{"compound": "Y2Pt3PdGa4", "space_group": "C222, no. 21", "system": "aluminum-for-gallium substitution (Al_Ga) (site 2 of 3), 1 in 12", "method": "DFT-r2SCAN", "substitution energy E_sub [eV]": -0.42}
{"compound": "FeCo6P4", "space_group": "P-6m2, no. 187", "system": "nickel-for-cobalt substitution (Ni_Co) (4-fold site), 1 in 18", "method": "r²SCAN+rVV10", "remark": "not the ground state; doubtful: it includes the strain energy of another functional's geometry", "substitution energy E_sub [eV]": -0.03}
{"compound": "SiSe2", "space_group": "P2_1/c, no. 14", "system": "beryllium-for-silicon substitution (Be_Si) (site 2 of 2), 1 in 8", "method": "DFT-HSE06", "remark": "doubtful: it includes the strain energy of another functional's geometry", "substitution energy E_sub [eV]": 1.02}
{"compound": "Y2Sc3InN6", "space_group": "P4mm, no. 99", "system": "cadmium-for-indium substitution (Cd_In), 1 in 4", "method": "DFT-HSE06", "remark": "doubtful: it includes the strain energy of another functional's geometry", "substitution energy E_sub [eV]": 1.80}
{"compound": "RbAuI4O12", "space_group": "C2, no. 5", "system": "tin-for-iodine substitution (Sn_I) (site 1 of 2), 1 in 8", "method": "DFT-HSE06", "remark": "doubtful: it includes the strain energy of another functional's geometry", "substitution energy E_sub [eV]": -0.88}
{"compound": "La2YPt4Ga3", "space_group": "C222, no. 21", "system": "lead-for-gallium substitution (Pb_Ga) (8-fold site), 1 in 9", "method": "DFT-r2SCAN", "remark": "doubtful", "substitution energy E_sub [eV]": 0.23}
{"compound": "PdAu6", "space_group": "P4/mmm, no. 123", "system": "cadmium-for-gold substitution (Cd_Au) (10-fold site), 1 in 24", "method": "PET-OMAD-S (machine-learned potential)", "substitution energy E_sub [eV]": -0.71}
{"compound": "Ba5Sn2Bi", "space_group": "Fmmm", "system": "Pb substituting for Bi, 1 in 4", "method": "DFT-PBEsol", "substitution energy E_sub [eV]": 0.97}